Relaxed structures from a DFT study of Ge on Si's site at the C core of the Frank partial of vacancy type in SiC (P63mc)

They can include metastable forms and reference structures, such as a clean host or a free molecule. Learned potentials proposed many of the starting structures, and made any amorphous part.

The defect in the dipole's cell (C360GeSi359), relaxed in r2SCAN:
720
Lattice="15.9459 -19.0004 0.0069 16.0182 19.0004 0.1043 0 0 12.3107" pbc="T T T"
C 17.712 -11.625 0.035
C 15.939 -9.072 0.034
C 14.21 -6.495 0.037
C 10.727 -3.72 0.032
C 5.347 4.936 0.043
Si 21.259 -10.87 0.062
C 21.255 -8.986 0.061
Si 19.475 -8.427 0.055
Si 24.801 -8.041 0.068
C 19.488 -6.542 0.07
Si 15.993 -5.931 0.059
Si 21.242 -5.862 0.075
C 16.047 -4.062 0.088
C 21.261 -3.997 0.092
Si 17.808 -3.437 0.1
Si 12.566 -3.348 0.076
C 17.887 -1.564 0.136
Si 16.148 -0.937 0.138
Si 21.366 -0.912 0.145
C 8.968 2.851 0.115
C 14.289 3.404 0.139
C 19.489 3.423 0.147
Si 10.722 3.733 0.133
Si 21.245 3.992 0.142
Si 16.029 4.055 0.137
C 10.681 5.594 0.108
Si 7.105 5.76 0.079
C 16.007 5.928 0.115
C 21.271 5.852 0.105
Si 12.453 6.368 0.11
Si 17.768 6.573 0.11
C 7.123 7.663 0.072
C 12.467 8.247 0.093
C 17.768 8.466 0.089
Si 10.659 8.678 0.086
Si 15.991 9.077 0.089
C 10.664 10.56 0.068
C 12.704 -1.521 0.151
Si 10.99 -0.891 0.186
C 11.024 0.9 0.232
C 16.126 0.928 0.166
Si 14.387 1.545 0.166
Si 19.541 1.552 0.209
C 21.277 0.917 0.295
Si 9.201 0.999 0.303
Ge 6.271 0.278 1.198
Si 7.982 -5.224 1.438
C 8.009 -3.314 1.356
Si 4.443 -2.306 1.446
C 4.372 -0.369 1.429
C 25.254 0.463 1.352
C 16.758 -16.746 1.513
C 13.225 -14.038 1.517
Si 15.022 -13.485 1.535
C 9.728 -11.103 1.518
Si 13.284 -10.825 1.542
C 7.946 -8.393 1.493
Si 11.52 -8.157 1.53
C 11.536 -6.278 1.536
C 6.173 -5.669 1.477
C 2.618 -2.905 1.465
Si 24.232 -1.104 1.541
Si 0.75 0.328 1.481
Si 27.176 0.531 1.493
C 6.313 2.398 1.53
Si 2.635 2.895 1.526
C 18.601 -14.183 1.558
Si 20.385 -13.482 1.588
C 15.039 -11.568 1.555
C 20.393 -11.564 1.598
Si 18.601 -10.982 1.58
C 18.6 -9.087 1.588
C 13.271 -8.936 1.552
C 23.927 -8.746 1.607
Si 16.832 -8.453 1.579
Si 22.122 -8.3 1.604
C 16.854 -6.566 1.596
C 22.123 -6.433 1.612
Si 18.618 -5.934 1.61
Si 13.354 -5.842 1.574
Si 23.87 -5.71 1.604
C 18.658 -4.062 1.633
C 13.42 -3.994 1.608
C 23.849 -3.89 1.6
Si 15.201 -3.423 1.629
Si 20.406 -3.403 1.638
Si 9.833 -3.032 1.573
Si 25.501 -2.977 1.597
C 29.107 -2.936 1.578
C 30.867 -0.306 1.573
C 27.356 2.52 1.577
Si 29.176 3.027 1.597
Si 8.028 3.318 1.635
Si 23.872 3.8 1.58
C 8.024 5.224 1.626
C 23.927 5.645 1.59
Si 25.748 6.001 1.607
Si 9.773 6.095 1.642
Si 20.412 6.511 1.641
C 9.796 7.978 1.627
Si 7.981 8.377 1.612
C 15.123 8.421 1.632
C 20.416 8.393 1.62
Si 23.992 8.72 1.605
Si 13.329 8.938 1.629
Si 18.655 9.081 1.624
C 13.321 10.838 1.61
C 18.644 10.98 1.609
Si 11.513 11.295 1.605
Si 22.207 11.419 1.602
Si 16.86 11.634 1.607
C 11.498 13.211 1.594
C 16.842 13.555 1.591
Si 13.219 14.085 1.588
Si 18.639 14.174 1.587
Si 14.965 16.754 1.574
C 15.299 -1.558 1.671
C 20.501 -1.543 1.677
Si 13.574 -0.924 1.683
Si 18.744 -0.936 1.68
C 13.573 0.919 1.711
C 18.699 0.928 1.735
Si 11.831 1.494 1.743
Si 16.962 1.562 1.706
C 11.674 3.31 1.678
C 16.893 3.438 1.679
C 22.087 3.361 1.686
Si 13.407 3.983 1.674
Si 18.639 4.057 1.68
C 13.368 5.835 1.653
C 18.637 5.933 1.653
Si 15.123 6.534 1.651
C 9.978 -1.202 1.763
Si 22.165 1.516 1.875
C 8.775 -0.118 1.983
C 7.338 -0.594 2.535
Si 24.472 1.276 2.836
Si 7.206 -2.525 2.882
C 14.027 -16.69 3.031
Si 8.854 -7.861 3.029
C 8.85 -5.969 2.993
Si 5.326 -4.942 3.016
C 5.359 -2.993 2.983
C 1.699 -0.319 3.012
Si 3.539 0.316 3.006
Si 15.857 -16.092 3.051
C 15.902 -14.167 3.074
Si 17.7 -13.545 3.095
Si 12.375 -13.299 3.057
C 17.712 -11.628 3.112
C 12.381 -11.387 3.076
Si 15.939 -10.966 3.099
Si 21.261 -10.873 3.139
Si 10.635 -10.575 3.06
C 15.94 -9.073 3.111
C 21.256 -8.988 3.139
C 10.606 -8.688 3.063
Si 14.184 -8.371 3.097
Si 19.476 -8.428 3.132
Si 24.801 -8.041 3.146
C 14.21 -6.496 3.112
C 19.488 -6.542 3.148
C 24.804 -6.17 3.142
Si 15.993 -5.932 3.136
Si 10.68 -5.593 3.071
Si 26.525 -5.27 3.14
C 10.743 -3.734 3.102
Si 12.577 -3.353 3.149
Si 22.997 -3.315 3.138
C 26.495 -3.341 3.134
Si 28.156 -2.335 3.112
C 23.161 -1.42 3.111
C 28.049 -0.271 3.058
Si 29.944 0.356 3.103
C 3.57 2.25 3.057
Si 5.38 2.942 3.086
C 24.69 3.093 3.099
Si 26.536 3.324 3.123
C 5.367 4.896 3.116
C 26.595 5.245 3.144
Si 23.07 6.328 3.139
C 23.074 8.201 3.143
C 10.665 10.56 3.147
C 21.308 10.849 3.143
Si 14.177 11.551 3.146
Si 19.543 11.592 3.145
C 14.15 13.493 3.13
C 19.537 13.513 3.128
Si 15.932 14.189 3.128
C 15.902 16.119 3.114
Si 17.728 16.754 3.114
Si 21.242 -5.862 3.153
C 16.048 -4.063 3.164
C 21.26 -3.997 3.17
Si 17.809 -3.438 3.176
C 17.891 -1.565 3.212
C 12.738 -1.528 3.221
Si 16.153 -0.938 3.212
Si 21.365 -0.912 3.223
C 16.135 0.927 3.242
Si 14.4 1.545 3.243
C 8.985 2.852 3.194
C 14.292 3.405 3.217
C 19.488 3.422 3.224
Si 10.735 3.739 3.212
Si 21.244 3.992 3.22
Si 16.031 4.055 3.215
C 10.685 5.597 3.186
Si 7.11 5.752 3.156
C 16.008 5.929 3.193
C 21.271 5.852 3.182
Si 12.456 6.37 3.188
Si 17.768 6.573 3.188
C 7.124 7.658 3.151
C 12.468 8.248 3.171
C 17.768 8.466 3.168
Si 10.66 8.678 3.164
Si 21.321 8.959 3.155
Si 15.992 9.079 3.168
C 15.977 10.982 3.15
Si 11.038 -0.893 3.255
C 11.074 0.901 3.306
Si 19.539 1.552 3.287
C 21.275 0.917 3.373
Si 9.269 1.016 3.393
C 8.045 -3.374 4.448
Si 6.341 0.276 4.385
C 25.254 0.463 4.429
Si 7.999 -5.253 4.519
C 2.642 -2.89 4.546
Si 4.485 -2.296 4.53
C 4.506 -0.341 4.516
C 16.771 -16.746 4.587
C 18.607 -14.19 4.632
C 13.225 -14.038 4.594
Si 15.022 -13.485 4.612
C 15.039 -11.569 4.632
C 9.728 -11.104 4.596
Si 13.284 -10.826 4.619
C 13.273 -8.937 4.629
C 7.948 -8.398 4.569
Si 11.523 -8.161 4.607
C 11.541 -6.285 4.612
C 6.181 -5.674 4.557
Si 9.862 -3.062 4.643
Si 24.232 -1.104 4.619
C 30.883 -0.304 4.646
Si 0.779 0.329 4.553
Si 27.177 0.531 4.57
C 6.341 2.306 4.617
Si 2.651 2.888 4.599
Si 20.394 -13.5 4.659
C 20.396 -11.575 4.67
Si 18.603 -10.987 4.655
C 18.601 -9.09 4.665
C 23.927 -8.747 4.684
Si 16.833 -8.455 4.656
Si 22.122 -8.3 4.68
C 16.853 -6.567 4.674
C 22.123 -6.434 4.69
Si 18.618 -5.934 4.688
Si 13.356 -5.845 4.651
Si 23.87 -5.71 4.681
C 18.657 -4.063 4.712
C 13.426 -3.997 4.685
C 23.849 -3.89 4.678
Si 15.205 -3.425 4.706
Si 20.405 -3.403 4.716
Si 25.501 -2.977 4.674
C 29.11 -2.934 4.655
C 15.311 -1.561 4.749
C 27.356 2.521 4.654
Si 29.176 3.028 4.674
Si 8.033 3.303 4.715
Si 23.871 3.8 4.657
C 8.024 5.213 4.704
C 23.927 5.645 4.668
C 13.37 5.836 4.731
C 18.637 5.933 4.731
Si 25.748 6.001 4.684
Si 9.773 6.091 4.72
Si 15.124 6.535 4.729
Si 20.412 6.511 4.719
C 9.796 7.976 4.705
Si 7.981 8.375 4.689
C 15.123 8.421 4.71
C 20.417 8.393 4.698
Si 23.992 8.717 4.682
Si 13.329 8.938 4.707
Si 18.656 9.082 4.703
C 13.321 10.838 4.688
C 18.646 10.982 4.688
Si 11.513 11.296 4.683
Si 22.208 11.416 4.68
Si 16.863 11.637 4.685
C 11.499 13.211 4.672
C 16.85 13.561 4.67
Si 13.22 14.087 4.666
Si 18.651 14.184 4.666
Si 14.971 16.757 4.651
C 20.5 -1.543 4.755
C 10.058 -1.234 4.812
Si 13.59 -0.927 4.76
Si 18.742 -0.937 4.759
C 13.593 0.917 4.789
C 18.699 0.928 4.815
Si 11.861 1.499 4.819
Si 16.962 1.56 4.787
C 11.68 3.312 4.759
C 16.893 3.437 4.758
C 22.086 3.361 4.764
Si 13.411 3.985 4.754
Si 18.638 4.056 4.759
C 8.852 -0.211 4.992
Si 22.164 1.516 4.952
C 7.524 -0.741 5.352
Si 24.472 1.276 5.914
Si 7.258 -2.523 5.956
C 14.029 -16.69 6.105
Si 15.86 -16.092 6.124
C 15.904 -14.167 6.148
Si 12.375 -13.299 6.134
Si 10.637 -10.579 6.138
C 10.61 -8.693 6.142
Si 8.859 -7.874 6.107
C 8.862 -5.993 6.072
Si 5.34 -4.93 6.095
C 5.387 -2.97 6.069
C 1.721 -0.314 6.085
C 28.05 -0.27 6.132
Si 3.579 0.326 6.096
C 3.579 2.254 6.137
Si 17.702 -13.546 6.168
C 17.713 -11.629 6.187
C 12.382 -11.389 6.153
Si 15.939 -10.967 6.176
Si 21.262 -10.874 6.212
C 15.94 -9.073 6.189
C 21.256 -8.989 6.215
Si 14.184 -8.372 6.175
Si 19.476 -8.429 6.209
Si 24.801 -8.041 6.223
C 14.209 -6.496 6.193
C 19.488 -6.542 6.225
C 24.804 -6.17 6.219
Si 15.992 -5.932 6.215
Si 21.242 -5.863 6.231
Si 10.687 -5.604 6.15
Si 26.525 -5.27 6.217
C 16.047 -4.063 6.245
C 21.26 -3.997 6.248
C 10.757 -3.749 6.181
Si 12.586 -3.359 6.227
Si 22.997 -3.315 6.215
C 26.495 -3.341 6.21
Si 28.157 -2.334 6.188
C 23.16 -1.419 6.189
Si 29.947 0.357 6.174
Si 5.391 2.925 6.17
C 24.69 3.093 6.176
Si 26.536 3.324 6.2
C 5.371 4.888 6.189
C 26.595 5.245 6.221
Si 7.11 5.749 6.232
Si 23.07 6.328 6.218
C 7.124 7.656 6.227
C 12.467 8.247 6.249
C 23.075 8.201 6.222
C 17.768 8.466 6.246
Si 10.659 8.677 6.242
Si 21.322 8.958 6.233
Si 15.992 9.079 6.245
C 10.665 10.559 6.224
C 21.309 10.847 6.221
C 15.978 10.983 6.228
Si 14.178 11.552 6.223
Si 19.547 11.597 6.222
C 14.152 13.494 6.207
C 19.547 13.522 6.207
Si 15.935 14.192 6.205
C 15.907 16.122 6.191
Si 17.736 16.76 6.189
Si 17.808 -3.438 6.256
C 17.89 -1.565 6.294
C 12.758 -1.535 6.299
Si 11.064 -0.901 6.324
Si 16.152 -0.939 6.296
Si 21.364 -0.912 6.301
C 16.133 0.926 6.327
Si 14.397 1.543 6.329
C 8.977 2.841 6.275
C 14.291 3.403 6.298
C 19.488 3.422 6.303
Si 10.731 3.735 6.291
Si 21.244 3.991 6.298
Si 16.03 4.054 6.294
C 10.683 5.594 6.265
C 16.007 5.928 6.271
C 21.271 5.852 6.26
Si 12.454 6.368 6.266
Si 17.768 6.573 6.267
C 11.082 0.896 6.359
Si 9.277 1.003 6.438
Si 19.539 1.552 6.366
C 21.275 0.917 6.452
C 8.07 -3.427 7.499
C 25.254 0.463 7.506
C 6.184 -5.677 7.636
Si 8.009 -5.282 7.594
C 2.636 -2.886 7.622
Si 4.473 -2.274 7.608
Si 0.764 0.331 7.62
Si 27.178 0.531 7.646
C 16.766 -16.745 7.66
C 18.605 -14.185 7.707
C 13.226 -14.038 7.671
Si 15.023 -13.485 7.688
Si 20.389 -13.489 7.728
C 15.04 -11.569 7.709
C 20.395 -11.568 7.742
C 9.729 -11.104 7.674
Si 18.602 -10.985 7.731
Si 13.285 -10.827 7.697
C 18.6 -9.088 7.743
C 13.273 -8.938 7.708
Si 16.832 -8.454 7.734
C 7.95 -8.397 7.651
Si 11.522 -8.162 7.688
C 11.54 -6.285 7.697
Si 13.355 -5.844 7.733
Si 9.87 -3.066 7.711
C 29.108 -2.934 7.731
Si 24.232 -1.104 7.696
C 4.427 -0.323 7.667
C 30.876 -0.304 7.715
C 6.304 2.385 7.742
C 27.357 2.52 7.73
Si 2.644 2.894 7.675
Si 29.177 3.027 7.749
Si 23.872 3.8 7.735
C 23.927 5.645 7.746
C 11.499 13.211 7.749
C 16.85 13.562 7.747
Si 13.219 14.086 7.742
Si 18.651 14.188 7.742
Si 14.968 16.756 7.725
C 23.927 -8.747 7.761
Si 22.122 -8.301 7.757
C 16.853 -6.567 7.753
C 22.123 -6.434 7.767
Si 18.617 -5.934 7.766
Si 23.87 -5.71 7.759
C 18.657 -4.062 7.79
C 13.423 -3.997 7.771
C 23.849 -3.89 7.755
Si 15.202 -3.424 7.788
Si 20.405 -3.403 7.794
Si 25.501 -2.977 7.751
C 15.303 -1.56 7.834
C 20.5 -1.543 7.834
Si 13.579 -0.929 7.847
Si 18.742 -0.937 7.838
Si 8.022 3.309 7.802
C 11.67 3.305 7.839
C 16.893 3.437 7.837
C 22.087 3.361 7.842
Si 13.404 3.981 7.833
Si 18.638 4.056 7.837
C 8.021 5.217 7.781
C 13.366 5.833 7.809
C 18.638 5.933 7.809
Si 25.749 6 7.762
Si 9.77 6.091 7.798
Si 15.122 6.533 7.807
Si 20.412 6.511 7.797
C 9.795 7.976 7.783
Si 7.981 8.376 7.766
C 15.122 8.42 7.787
C 20.417 8.393 7.776
Si 23.993 8.717 7.762
Si 13.328 8.937 7.784
Si 18.657 9.083 7.78
C 13.321 10.838 7.765
C 18.647 10.984 7.764
Si 11.513 11.295 7.76
Si 22.207 11.414 7.758
Si 16.863 11.638 7.763
C 10.053 -1.231 7.863
C 8.847 -0.173 7.947
C 13.572 0.915 7.873
C 18.698 0.928 7.894
Si 11.829 1.489 7.902
Si 16.961 1.56 7.868
C 7.489 -0.754 7.987
Si 22.165 1.516 8.03
Si 6.119 0.466 8.153
Si 7.238 -2.538 8.911
Si 24.474 1.276 8.991
C 5.377 -2.962 9.13
C 14.027 -16.691 9.182
Si 15.856 -16.092 9.201
C 15.903 -14.167 9.226
Si 17.7 -13.543 9.246
Si 12.376 -13.3 9.212
C 12.382 -11.388 9.231
Si 10.637 -10.577 9.217
C 10.608 -8.691 9.222
Si 8.857 -7.869 9.191
C 8.856 -5.982 9.162
Si 10.68 -5.595 9.233
Si 5.334 -4.93 9.166
C 1.649 -0.316 9.168
C 28.048 -0.271 9.208
Si 3.456 0.32 9.187
C 3.548 2.266 9.222
C 17.713 -11.626 9.265
Si 15.939 -10.966 9.253
Si 21.26 -10.871 9.29
C 15.939 -9.073 9.267
C 21.255 -8.987 9.292
Si 14.183 -8.371 9.254
Si 19.475 -8.427 9.287
Si 24.801 -8.041 9.301
C 14.209 -6.495 9.273
C 19.488 -6.542 9.303
C 24.804 -6.17 9.297
Si 15.992 -5.931 9.294
Si 21.242 -5.863 9.308
Si 26.524 -5.271 9.294
C 16.046 -4.062 9.324
C 21.261 -3.997 9.325
C 10.741 -3.734 9.269
Si 12.573 -3.354 9.311
Si 17.807 -3.437 9.334
Si 22.997 -3.316 9.293
C 26.495 -3.341 9.288
Si 28.155 -2.336 9.265
C 23.161 -1.42 9.267
Si 29.942 0.356 9.25
Si 5.35 3.015 9.266
C 24.691 3.093 9.254
Si 26.536 3.324 9.277
C 5.35 4.938 9.275
C 26.596 5.245 9.299
C 10.678 5.59 9.342
Si 7.107 5.76 9.311
C 16.006 5.928 9.349
C 21.271 5.852 9.338
Si 23.07 6.329 9.296
Si 12.451 6.366 9.344
Si 17.767 6.573 9.344
C 7.123 7.662 9.304
C 12.466 8.246 9.326
C 23.075 8.201 9.301
C 17.768 8.466 9.322
Si 10.658 8.677 9.319
Si 21.322 8.958 9.311
Si 15.991 9.078 9.322
C 10.664 10.559 9.301
C 21.308 10.848 9.3
C 15.976 10.982 9.304
Si 14.176 11.55 9.3
Si 19.546 11.596 9.3
C 14.149 13.492 9.284
C 19.543 13.522 9.283
Si 15.93 14.189 9.282
C 15.895 16.117 9.267
Si 17.715 16.756 9.264
C 17.887 -1.565 9.372
C 12.72 -1.527 9.386
Si 11.01 -0.901 9.412
Si 16.148 -0.938 9.376
Si 21.365 -0.912 9.379
C 11.017 0.892 9.446
C 16.127 0.928 9.404
Si 14.388 1.543 9.407
Si 19.541 1.552 9.443
C 8.957 2.834 9.351
C 14.289 3.403 9.375
C 19.489 3.423 9.38
Si 10.716 3.727 9.369
Si 21.245 3.992 9.376
Si 16.028 4.054 9.371
C 21.276 0.917 9.529
Si 9.188 0.966 9.501
Si 6.063 0.457 10.533
C 8.02 -3.329 10.572
C 25.255 0.462 10.584
C 16.754 -16.745 10.743
C 13.226 -14.038 10.749
C 7.947 -8.395 10.73
C 6.176 -5.668 10.711
Si 7.987 -5.234 10.666
C 2.621 -2.894 10.695
Si 4.448 -2.276 10.683
C 4.334 -0.334 10.73
Si 0.733 0.329 10.709
Si 27.177 0.531 10.724
C 18.599 -14.178 10.789
Si 15.023 -13.485 10.767
Si 20.379 -13.469 10.818
C 15.04 -11.568 10.787
C 20.39 -11.555 10.826
C 9.728 -11.104 10.752
Si 18.599 -10.979 10.811
Si 13.284 -10.826 10.775
C 18.598 -9.085 10.821
C 13.271 -8.936 10.786
C 23.927 -8.745 10.84
Si 16.831 -8.452 10.812
Si 22.121 -8.3 10.836
Si 11.521 -8.158 10.766
C 16.853 -6.566 10.83
C 22.123 -6.434 10.845
C 11.536 -6.279 10.776
Si 18.618 -5.934 10.844
Si 13.353 -5.841 10.811
Si 23.87 -5.71 10.837
C 13.418 -3.993 10.849
C 23.849 -3.89 10.833
Si 9.836 -3.034 10.798
Si 25.501 -2.978 10.829
C 29.104 -2.937 10.81
Si 24.233 -1.104 10.774
C 30.858 -0.306 10.8
C 6.267 2.42 10.817
C 27.357 2.52 10.808
Si 2.629 2.9 10.761
Si 29.177 3.027 10.828
Si 23.872 3.8 10.813
C 23.928 5.645 10.824
Si 25.749 6.001 10.84
Si 7.981 8.378 10.845
Si 23.992 8.719 10.841
C 13.32 10.837 10.842
C 18.645 10.982 10.841
Si 11.512 11.295 10.838
Si 22.207 11.418 10.835
Si 16.86 11.635 10.84
C 11.497 13.21 10.826
C 16.844 13.557 10.824
Si 13.217 14.085 10.82
Si 18.642 14.182 10.818
Si 14.961 16.753 10.804
C 18.658 -4.062 10.867
Si 15.198 -3.423 10.866
Si 20.406 -3.403 10.871
C 15.292 -1.557 10.91
C 20.501 -1.543 10.911
Si 13.564 -0.926 10.924
Si 18.743 -0.936 10.915
C 13.555 0.918 10.947
Si 16.961 1.562 10.943
Si 8.008 3.311 10.877
C 11.666 3.303 10.913
C 16.893 3.438 10.913
C 22.087 3.361 10.919
Si 13.401 3.979 10.908
Si 18.639 4.057 10.914
C 8.018 5.22 10.859
C 13.365 5.832 10.886
C 18.637 5.933 10.886
Si 9.769 6.092 10.875
Si 15.121 6.532 10.884
Si 20.412 6.511 10.874
C 9.795 7.977 10.86
C 15.122 8.419 10.864
C 20.416 8.393 10.854
Si 13.328 8.936 10.861
Si 18.656 9.082 10.857
C 9.967 -1.201 10.974
C 18.699 0.928 10.97
Si 11.805 1.486 10.976
C 8.746 -0.096 11.128
Si 22.166 1.516 11.107
C 7.29 -0.578 11.542
Si 7.181 -2.5 12.045
Si 24.474 1.276 12.069
C 8.844 -5.957 12.233
Si 5.322 -4.937 12.244
C 5.347 -2.982 12.209
C 1.643 -0.318 12.247
C 14.024 -16.691 12.263
Si 15.853 -16.092 12.284
C 15.901 -14.167 12.307
Si 17.698 -13.542 12.328
Si 12.375 -13.299 12.289
C 12.381 -11.387 12.309
Si 15.938 -10.965 12.332
Si 10.635 -10.574 12.294
C 10.604 -8.686 12.298
Si 14.183 -8.37 12.331
Si 8.851 -7.855 12.265
Si 10.674 -5.584 12.308
Si 28.155 -2.336 12.344
C 23.162 -1.42 12.344
C 28.046 -0.272 12.29
Si 3.454 0.317 12.252
Si 29.938 0.355 12.335
C 3.544 2.262 12.3
Si 5.348 3.005 12.334
C 24.691 3.093 12.332
C 15.892 16.115 12.345
Si 17.711 16.753 12.343
C 24.803 -6.17 12.375
Si 26.524 -5.271 12.372
Si 22.998 -3.316 12.37
C 26.494 -3.342 12.366
Si 26.536 3.324 12.356
C 26.595 5.245 12.377
Si 23.07 6.328 12.373
C 23.074 8.201 12.378
Si 21.321 8.959 12.388
C 21.307 10.85 12.376
C 15.975 10.981 12.382
Si 14.175 11.549 12.378
Si 19.542 11.593 12.377
C 14.147 13.491 12.362
C 19.535 13.515 12.36
Si 15.928 14.186 12.36
